Computed values

DD-PBE0 on r2SCAN geometries gives rhodium interstitial in amorphous SiBCN with 8% hydrogen (charge 0, mean over cells) (remark: not checked against measurements; the glass is a bond-switching model; the guest binds to a flaw of the glass in some cells; charge or spin leaves the guest in some cells; may be too low, as a lower state was found) a migration barrier over 10 Å from the lowest-energy site of 2.55 eV.
ωB97X-D3(BJ) predicts that the transition structure for the gas-phase insertion reaction between MoOCl<sub>3</sub> and SiF<sub>2</sub> to give MoO(SiClF<sub>2</sub>)Cl<sub>2</sub> (doublet path, step 2 of 2) has a Mo-Cl bond length (bond that breaks during the reaction) of 2.78 angstrom, a Mayer bond order (MBO) of the Mo–Cl bond cleaved during the reaction of 0.35, a molybdenum–silicon distance for the bond that the reaction forms of 2.45 angstrom, a Mayer bond order (MBO) of the Mo–Si bond created during the reaction of 0.96, a silicon–chlorine distance for the bond that the reaction forms of 2.10 angstrom and a Mayer bond order (MBO) of the Si–Cl bond created during the reaction of 0.98.
r2SCAN gives an O atom (bonded to 1 In and 2 Ga at 1.85 to 2.14 Å) in amorphous InGaZnO_x (In/Ga/Zn molar ratio 5/1/6) (defect-free, quenched sample 5) (remark: such values missed their lab check; a learned potential made the glass) a NQCC C_Q for ¹⁷O of 4.35 MHz and an electric-field-gradient (EFG) asymmetry η of 0.42.
HISS gives an O vacancy near the interface of ZrO<sub>2</sub> on SiO<sub>2</sub> on Si(001) (0.1 Å into the amorphous ZrO2 from interface 3, the second interface of SiO2 with ZrO2, at a site bonded to 1 Si + 2 Zr, Fermi level at the VBM of Si, against O2 molecules) (remark: one site in one model; a lower structure may be missing; not checked against measurements) a formation energy for a defect charge of +2 of 5.14 eV.
r2SCAN gives an O atom (bonded to 2 In and 2 Zn at 1.95 to 2.45 Å) in amorphous In-Ga-Zn oxide (In:Ga:Zn = 1:1:2) (defect-free, quenched sample 7) (remark: such values missed their lab check; a learned potential made the glass) a NQCC C_Q for ¹⁷O of -2.55 MHz and an electric-field-gradient (EFG) asymmetry η of 0.78.
r2SCAN+rVV10 predicts that the reaction P=O + HCl → P(Cl)-OH of one molecule with one P=O bond in PSG with a 1:8 P:Si atomic ratio (modeled as Si<sub>32</sub>P<sub>4</sub>O<sub>74</sub>) (at one 1.45 Å bond picked as typical, with the attacked P bonded to O at 1.45, O at 1.57, O at 1.57 and O at 1.58 Å, and the double bond's O to 1 P, before the molecule comes) (remark: the glass is a bond-switching model) has a partial charge of the attacked phosphorus from Bader analysis of 3.76 e and a net Bader charge on the double-bond oxygen of -1.47 e.
r2SCAN gives Hf on Si's site next to interstitial Cu in alpha-quartz SiO2 (space group P3221) (in its lowest form at each charge) (remark: the supercell may bias an open shell's anisotropy; not checked against measurements) a rate of change of the formation energy with equibiaxial tensile strain in (001), charge +2, Fermi level at the top of the valence band of -97 meV/%, a dE_f/dε for uniaxial stress ∥ [100] (ε > 0 in tension, q = +2, E<sub>F</sub> = E<sub>VBM</sub>, min. over orientations) of -128 meV/% and a max. dE_f/dε over orientations (uniaxial stress ∥ [100], tensile ε > 0, q = +2, E<sub>F</sub> = E<sub>VBM</sub>) of 30 meV/%.
r2SCAN+rVV10//rev-vdW-DF2 gives surface-bound CH<sub>3</sub>CH(CH<sub>3</sub>)CH<sub>3</sub> on aluminum-terminated Ni<sub>2</sub>Al<sub>3</sub>(10-11) (remark: the same calculation in rev-vdW-DF2 missed its lab check) an adsorption energy ΔE<sub>ads</sub> (exothermic negative) of -0.40 eV and a formation energy referenced to gas-phase CH<sub>4</sub> and H<sub>2</sub> of 1.76 eV.
ωB97X-D3(BJ) predicts that gaseous Pd(NH2)(acac) (name: (acetylacetonato)(amido)palladium) has a Pd–N separation of 1.904 angstrom, a shortest Pd–O bond length (central atom to ligand) of 1.987 angstrom, a maximum centre-to-ligand Pd–O distance of 2.040 angstrom, a smallest angle between Pd–N and Pd–O bonds at the same Pd atom of 99 degrees, a maximum N-Pd-O angle of 167 degrees and an O–Pd–O angle of 94 degrees.
r2SCAN predicts that an In atom (bonded to 6 O; 3.07 Å from the defect) at interstitial H (charge +1; as a hydroxyl; nearest metals Zn at 2.5 Å, In at 2.6 Å, In at 2.7 Å, In at 2.9 Å and In at 3.1 Å) in amorphous In-Zn mixed oxide with a molar In-to-Zn ratio of 5:1 (remark: not checked against measurements; a learned potential made the glass; without the cell's charged background, about 0.2 eV higher per unit of positive charge; with the core hole its sign may differ) has an initial-state chemical shift of the In 1s binding energy from its mean in the defect-free film of -0.35 eV and an initial-state contribution to the In 1s binding energy shift, referenced to the same atom with no defect present of -0.10 eV.
r2SCAN with HSE06 band edges predicts that the Sb<sub>Mg</sub> defect in ordered Mg<sub>0.5</sub>Zn<sub>0.5</sub>O (space group Pmc2<sub>1</sub>) (an ordered alloy) (remark: an unsure finite-size correction; the host's gap may be too narrow) has an E(3+/1+) - E<sub>VBM</sub> of 1.75 eV and an E<sub>CBM</sub> - E(3+/1+) of 2.12 eV.
r2SCAN+rVV10 gives the reaction N2H4(g) → N2H3* + H* (dissociative adsorption; N2H3 goes to the In rest atom and H to the In adatom) at an adatom and the nearest rest atom (bare In and bare In) on clean InN(0001) with a 2×2 In-adatom reconstruction (1.30 nm² cell) (remark: this method missed its lab check on barriers; a structure isn't fully relaxed; its electronic state is in doubt; the surface has already gained unpaired spins) a barrier height referenced to the adsorbed state of 1.35 eV.
r2SCAN with HSE06 band edges gives the K<sub>Mg</sub> defect in ordered Mg<sub>0.25</sub>Zn<sub>0.75</sub>Se (space group P-43m) (an ordered alloy, with the pure elements as reservoirs) (remark: not converged with the cell's size; not checked against measurements) a midgap formation energy of 2.51 eV and a thermodynamically stable charge state at E<sub>F</sub> = E<sub>VBM</sub> + E<sub>g</sub>/2 of -1 e.
r2SCAN+rVV10 + harmonic transition-state theory on rescaled r2SCAN geometries and vibrations gives migration of the N interstitial in WSi<sub>2</sub> (space group I4/mmm) (in the slowest direction, along [001]) (remark: not checked against measurements) a log10 of the diffusion coefficient in m²/s at 100 °C of -25.6, a log10 of the diffusion coefficient in m²/s at 400 °C of -16.3, a log10 of the diffusion coefficient in m²/s at 800 °C of -12.0, an activation energy for diffusion from the Arrhenius slope at 400 °C of 1.55 eV and a log₁₀[D₀/(m² s⁻¹)] at 400 °C of -4.7.
DD-PBE0 on HSE06 geometries gives H<sub>i</sub>-Sc<sub>Zr</sub> in monoclinic ZrO<sub>2</sub> (space group P2<sub>1</sub>/c) (charge +1, spin 1/2, about C1 symmetry, nucleus: Zr with 7 O at 2.02 to 2.29 Å, 2.18 Å from the atom with the most spin) (remark: a lower, rearranged state exists) a ⁹¹Zr quadrupole coupling constant C<sub>Q</sub> of 22.4 MHz and a Voronoi spin population of the atom of -0.014 electrons.
r2SCAN on HSE06 geometries predicts that the Y<sub>Si</sub> defect in zincblende Si<sub>0.5</sub>Ge<sub>0.5</sub> (an ordered alloy, charge 0, spin 1/2, about Cs symmetry, nucleus: Ge with 4 Si at 2.40 to 2.42 Å, 3.24 Å from the atom with the most spin) (remark: sensitive to the k-mesh) has a Voronoi spin population of the atom of 0.019 electrons.
r2SCAN+rVV10 gives a wurtzite AlN(0001) film sandwiched between two Al(111) electrodes under short-circuit boundary conditions (8 cation planes thick, fcc Al strained to fit the film, abrupt single-domain model, polarized from bottom to top, with one N vacancy in the layer of cation plane 6 from the bottom, one per 58 Å², neutral cell) (remark: not checked against measurements; an electrode reconstructed) a vacancy formation energy E<sub>f</sub> (N<sub>2</sub> reference at 0 K, no correction) of 5.90 eV, a number of electrons accepted from the defect by the atoms of the bottom electrode itself, from Bader charge analysis of 0.19 and an electron donation from the defect to the top electrode (TE) atoms by Bader partitioning of -0.18.
PBEsol gives Be diffusion along the Σ5 (210)[001] symmetric tilt grain boundary in fcc Rh (remark: the same calculation in r2SCAN missed its lab check) a segregation energy referenced to the solute's lowest-energy site in bulk Rh (negative values favor segregation) of -1.27 eV.
DD-RSH-CAM predicts that the Cl<sub>O</sub> defect in rhombohedral NbLiO<sub>3</sub> (space group R3c) (remark: this method missed its lab check) has an E<sub>CBM</sub> - E(1+/0) of 1.03 eV.
HSE06 gives Zr<sub>Al</sub>-Zn<sub>Al</sub> in α-Al<sub>2</sub>O<sub>3</sub> (space group R-3c) (in its lowest form at each charge) (remark: not checked against measurements) a ΔE^f (q = 0, hydrostatic, ΔV/V<sub>0</sub> = -1.5%) of 391 meV, a ΔE^f (q = 0, hydrostatic, ΔV/V<sub>0</sub> = +1.5%) of -380 meV, an E<sub>form</sub>(ε<sub>biax</sub> = -2%) − E<sub>form</sub>(ε<sub>biax</sub> = 0), (001) plane, q = 0 of 939 meV, an E<sub>form</sub>(ε<sub>biax</sub> = +2%) − E<sub>form</sub>(ε<sub>biax</sub> = 0), (001) plane, q = 0 of -888 meV, a formation enthalpy change of the defect in charge state 0 with uniaxial loading along [100] to -1% strain, preferred orientation of 160 meV and a formation enthalpy change of the defect in charge state 0 with uniaxial loading along [100] to +1% strain, preferred orientation of -160 meV.
r2SCAN predicts that interstitial Ni in Zn4SeS3 (space group P-43m) (an ordered alloy) has a d<sub>NN</sub>(Ni–S) at q = +2 of 2.58 angstrom, a d<sub>NN</sub>(Ni–S) at q = +1 of 2.22 angstrom and a d<sub>NN</sub>(Ni–S) at q = 0 of 2.23 angstrom.
PBEsol on r2SCAN+rVV10 geometries gives a Pca2_1 Hf<sub>0.5</sub>Zr<sub>0.5</sub>O<sub>2</sub> (111) slab in vacuum (6 cation layers) (polar axis c, Hf and Zr in alternate planes, with 1 × (OH⁻ added on the positive face and H⁺ added on the negative face), doped with 1 Si for Hf per 45 Å² cell, dopants in the middle layers) (remark: not checked against measurements) a solution energy with α-cristobalite consumed and monoclinic HfO<sub>2</sub> released of 1.927 eV per Si.
r2SCAN ΔSCF on r2SCAN+rVV10 geometries predicts that a C atom (bonded to 2 H, N and C; C-N 1.46 Å, C-C 1.53 Å; one of 5 alike) of intact adsorbed Hf(NEt2)4 on Ru(0001), with a quarter layer of O in hcp hollows (2×2) (coverage 0.57 per nm²) (remark: not checked against measurements; a charge-transfer final state, so the main line may lie higher) has a core-level C 1s binding-energy shift (relative to C bonded to 2 H, N and C in gaseous Hf(NEt2)4, a mean over 8 such atoms, after adding the adsorbate-free surface's work function) of -0.04 eV and a final-state (screening) part of the C 1s shift (relative to C bonded to 2 H, N and C in gaseous Hf(NEt2)4, a mean over 8 such atoms, after adding the adsorbate-free surface's work function) of -1.25 eV.
LAK ΔSCF on r2SCAN geometries predicts that an O atom (bonded to 2 Hf at 2.01 to 2.18 Å and 1 Ta at 2.03 Å; 2.2 Å from the defect's centre; 2.1 Å into the amorphous HfO2 from the electrode's outer plane) at interstitial H (1.8 Å into the amorphous HfO2 from the electrode's outer plane) in a stack of amorphous HfO2 between TaN(001) electrodes with 4.8 more O per nm² (remark: atoms' shifts narrowly missed their lab check; one small model of the interface; the stack has a lower, rebuilt form) has an O 1s chemical shift relative to the same atom in the absence of the defect of -0.34 eV.
r2SCAN gives La on Zr's site next to a vacancy of O in HfZrO4 (space group Pc) (on the O site with 1 Hf + 2 Zr neighbours at a mean 2.11 Å, net spin 1 μB at charge +2 and 0 μB at charge +1) (remark: one charge would lose its carrier to a band; the host also self-traps holes; from an extrapolated curve; such barriers missed their lab check, and real ones can be far lower) a classical barrier for hole capture at charge state +1 (configuration-coordinate diagram) of 0.30 eV and a hole capture barrier from Marcus theory (initial charge state +1) of 0.31 eV.
LAK on r2SCAN geometries predicts that a Ga atom (bonded to 5 O; to 4 O without the defect; 2.63 Å from the defect) at an O vacancy holding two H (charge +2; as one H on metal and a hydroxyl; the missing O was bonded to 3 In and 1 Ga; nearest metals In at 2.1 Å, In at 2.2 Å, Ga at 2.4 Å, In at 2.4 Å and Ga at 3.7 Å) in amorphous In-Ga-Zn oxide (In:Ga:Zn = 3:2:1) (remark: such values missed their lab check; a learned potential made the glass; the sign means little, as η is near 1) has a quadrupole interaction constant C_Q of the ⁷¹Ga nucleus of 9.7 MHz.
r2SCAN predicts that an O atom (bonded to 1 Ga and 3 Zn; 2.80 Å from the defect) at interstitial H (charge -1; as H on metal; nearest metals Ga at 1.5 Å, Ga at 2.6 Å, Ga at 2.8 Å, Ga at 3.1 Å and Zn at 3.1 Å) in amorphous Ga-Zn mixed oxide with a molar Ga-to-Zn ratio of 2:1 (remark: such values missed their lab check; a learned potential made the glass; usually not the lowest form at this charge; includes a lasting rearrangement of the glass) has a NQCC C_Q for ¹⁷O of 2.47 MHz and an electric-field-gradient (EFG) asymmetry η of 0.35.
HSE06 gives an adatom of Ti on free-standing monolayer WSe2 (2H) under 2% biaxial compression (remark: the same atoms are lower as another defect; such sites, shapes and spins missed their lab check) a total magnetic moment (spin only) in charge state +2 of 2 μ_B, a minimum Ti–Se distance for defect charge +2 of 2.53 angstrom, a vertical height of Ti above the outermost atomic layer of the monolayer, charge state +2 of 1.61 angstrom, a Bader charge of the Ti atom in charge state +2 of 1.35 e, a total magnetic moment (spin only) in charge state +1 of 3 μ_B and a minimum Ti–Se distance for defect charge +1 of 2.62 angstrom.
r2SCAN+rVV10 gives a C atom (bonded to F and 2 C; one of 2 alike) of intact adsorbed hexafluorobutadiene on bare GaAs(110) (coverage 0.74 per nm²) a bond length d(C-F) of 1.34 angstrom, a minimum C–C bond length of 1.34 angstrom, a longest C-C bond distance of 1.49 angstrom and a height h above the top non-H atom of the adsorbate-free slab of 2.4 angstrom.
harmonic transition-state theory on optB88-vdW//rev-vdW-DF2 gives the reaction MoH2Cp2* + H* → MoHCp2* + H2* on Si-terminated Mo5Si3(110) (remark: the same calculation in rev-vdW-DF2 missed its lab check on barriers; a lower path, on which other bonds change too, may exist) a log10 k<sub>fwd</sub> (s⁻¹ per site, unit coverages) at 200 °C of -4.3, a log10 k<sub>fwd</sub> (s⁻¹ per site, unit coverages) at 300 °C of -1.2, a log10 k<sub>fwd</sub> (s⁻¹ per site, unit coverages) at 400 °C of 1.0 and a log10 of the backward rate constant in site⁻¹ s⁻¹ at 300 °C and unit coverages of -2.5.
r2SCAN gives a silicon vacancy near the interface between SiO<sub>2</sub> and Si<sub>0.5</sub>Ge<sub>0.5</sub>(001) strained to the Si lattice (4.9 Å into the Si0.5Ge0.5 from interface 1, at a site bonded to 2 Ge + 2 Si) (remark: one site in one model; a nearby site is lower; a lower state of another sort isn't counted; the same calculation in HSE06 missed its lab check) an ε(-1/-2) − E<sub>VBM</sub>, Si<sub>0.5</sub>Ge<sub>0.5</sub> of 0.27 eV.
rev-vdW-DF2 gives the NiAl(100) slab with one In atom substituted at the Ni site 1.4 Å below its Al-terminated surface (In relaxes off the site) (remark: this method missed its lab check on pure metals; metastable, as the impurity lies over 1 eV lower away from the site) a ΔE<sub>seg</sub> (this site minus the equivalent site at 4.3 Å depth) of -0.80 eV.